Simulation summary

At the HSE06 level, scheelite-type ScPO4 shows a theoretical lowest direct bandgap of 6.27 eV.